Calculated properties

* glassy tin aluminum oxide (Sn₀.₇₈Al₀.₂₂O₁.₈₉): r²SCAN+rVV10 (remark: a learned potential made the glass; this method failed its lab check; its conductivities tend to be low) AF thermal conductivity at 300 K 0.822 W m-1 K-1, thermal diffusivity α at 300 K 0.336 mm²/s
* glassy Se-As-Ge (22 at.% As and 14 at.% Ge, balance Se): r²SCAN+rVV10 (remark: a learned potential made the glass; this method failed its lab check; its conductivities tend to be low) k_AF (T = 600 K) 0.141 W m-1 K-1
* amorphous Sb44Se56: r²SCAN with HSE06's shift (remark: a learned potential made the glass) refractive index at a wavelength of 1550 nm 3.489
* amorphous Zn72Sn16Al12 oxide: r²SCAN (remark: a learned potential made the glass) ε(0) 12.779